Calculations on Sn-for-Al substitution at the Σ5 (310)[001] symmetric tilt grain boundary in NiAl of CsCl type (one solute atom per 0.78 nm²) with GGA-PBEsol (remark: not checked against measurements) yield a solute segregation energy to the energetically preferred site from a substitutional site in bulk NiAl (negative if bound) of -0.81 eV.